Computed values

PBEsol predicts that SnSi3 (R3m) (+1.5% biaxial strain in the (0001) plane) has an E_strain of 4.845 meV/atom and an avg. in-plane stress (+ = tension) of 2.194 GPa.
MACE-MPA-0 (machine-learned potential) predicts that ordered NbAs0.5P0.5 (Pc) (+1.5% uniaxial strain parallel to [001]) has an E_strain of 2.457 meV/atom and a tension-positive uniaxial stress of 3.166 GPa.
PET-OMAD-S (machine-learned potential) predicts that W2MoSi6 (C222) (+4.5% shear strain between [100] and [001]) has an E_strain of 10.53 meV/atom and a τ of 5.686 GPa.
PET-OMat-S (machine-learned potential) gives cotunnite-type CaH2 (Pnma) (-2.4% equibiaxial strain in (010)) an E_strain of 4.549 meV/atom and an avg. in-plane stress (+ = tension) of -2.565 GPa.
PET-OMAD-S (machine-learned potential) gives Ruddlesden–Popper O7Sr3V2 (+1% uniaxial strain parallel to [001]) an E_strain of 0.718 meV/atom and a tension-positive uniaxial stress of 1.902 GPa.
PBE predicts that CoMn3Si4 (R3) (uniaxial strain ∥ [0001]: -3%, transverse dimensions constant) (remark: doubtful) has an E_strain of 13.32 meV/atom.
rev-vdW-DF2 gives a freestanding sheet of ITl (in-plane εxx = εyy = +3%) an E_strain of 8.883 meV/atom and a mean in-plane 2D stress (positive = tensile) of 0.728 N/m.
PBEsol gives a freestanding sheet of FIPb (in-plane εxx = εyy = +0.75%) an E_strain of 0.268 meV/atom and a mean in-plane 2D stress (positive = tensile) of 0.436 N/m.
HSE06 gives GeScSb3S7 (P3m1) (-1% uniaxial strain along [0001]) (remark: doubtful: it includes the strain energy of another functional's geometry) an E_strain of 1.548 meV/atom.
PBEsol predicts that LiCuB2C2 (Imm2) (+0.8% uniaxial strain along [001]) has an E_strain of 0.765 meV/atom and a tension-positive uniaxial stress of 3.993 GPa.
PBE+D3(BJ) gives BiSbTe3 (R3m) (+4.5% [11-20]/[1-100] shear strain) an E_strain of 5.987 meV/atom and a τ of 1.281 GPa.
PBE+D3(BJ) predicts that AlBNP (P-6m2) (uniaxial strain ∥ [11-20]: +3%, transverse dimensions constant) has an E_strain of 16.62 meV/atom and a tension-positive uniaxial stress of 12.29 GPa.